We ran r2SCAN+rVV10 on As₂Cs₂Sn in Ibam, No. 72 and found that its formation energy per atom is -0.6 eV atom⁻¹.
When AuBaBi in I4₁md, No. 109 is calculated with r2SCAN+rVV10, the formation energy per atom is -0.9 eV atom⁻¹.
We ran DFT (r2SCAN) on Ca₃Ge₃Ni in C2/m, No. 12 and found that its formation energy per atom is -0.7 eV atom⁻¹.
We ran r2SCAN+rVV10 on Ba8GaN2 in C2/m and found that its formation energy per atom is -0.4 eV atom⁻¹.